Computed values

formula	space group	case	theory	D(E) averaged from about 0.4 eV below to about 0.4 eV above E_F [states/eV per atom]
Sr2Pt3Zn4In	C222	Ni_Zn (site 1 of 3), 1 of 12 replaced	BEEF-vdW	0.456